Calculations on K2Al2Se3S (space group P1) with DFT-PBEsol yield a one-third of the trace of the high-frequency dielectric tensor of 3.535 and a mean long-wavelength refractive index of 1.880.
Calculations on tetragonal HfZrSi2O8 (space group No. 119) with r2SCAN+D3(BJ)-ATM yield a one-third of the trace of the high-frequency dielectric tensor of 3.790, a mean long-wavelength refractive index of 1.947 and a birefringence (n_e − n_o) of 0.051.
With r2SCAN+D3(BJ), we obtain for I8Br3Cl (space group P1) a one-third of the trace of the high-frequency dielectric tensor of 6.405 and a mean long-wavelength refractive index of 2.531.
Calculations on MgCd2STe2 (space group P3m1) with DFT-PBEsol (remark: doubtful) yield a one-third of the trace of the high-frequency dielectric tensor of 7.503 and a mean long-wavelength refractive index of 2.739.
Calculations on Ba2In2O5 (space group Ima2) (+2% biaxial strain in the (001) plane, other dimensions held) with DFT-PBEsol (remark: doubtful) yield a one-third of the trace of the high-frequency dielectric tensor of 4.747 and a mean long-wavelength refractive index of 2.179.
Calculations on monoclinic Sr2CaWO6 (space group No. 12) with DFT-PBEsol yield a one-third of the trace of the high-frequency dielectric tensor of 4.375 and a mean long-wavelength refractive index of 2.092.
Calculations on orthorhombic magnesium silicon nitride (space group No. 33) (ε_biax = +1.6% in the (001) plane) with AM05 yield a one-third of the trace of the high-frequency dielectric tensor of 4.375 and a mean long-wavelength refractive index of 2.092.
Calculations on orthorhombic Sr2PdO4 (space group No. 65) with DFT-r2SCAN (remark: doubtful) yield a one-third of the trace of the high-frequency dielectric tensor of 4.564 and a mean long-wavelength refractive index of 2.136.
With DFT-r2SCAN, we obtain for MgZnTl2F6 (space group Fm-3m) a one-third of the trace of the high-frequency dielectric tensor of 3.153, a mean long-wavelength refractive index of 1.776 and a birefringence (n_e − n_o) of 0.000.
Calculations on trigonal RbLiGeF6 (space group No. 149) (+1.2% shear deformation between [0001] and [1-100]) with r2SCAN+D3(BJ) yield a one-third of the trace of the high-frequency dielectric tensor of 1.866 and a mean long-wavelength refractive index of 1.366.
With DFT-PBEsol, we obtain for monoclinic LiCuGa2Se2S2 (space group No. 5) (remark: doubtful) a one-third of the trace of the high-frequency dielectric tensor of 7.562 and a mean long-wavelength refractive index of 2.750.
With DFT-r2SCAN, we obtain for orthorhombic In2H2I3Br (space group No. 42) a one-third of the trace of the high-frequency dielectric tensor of 5.404 and a mean long-wavelength refractive index of 2.325.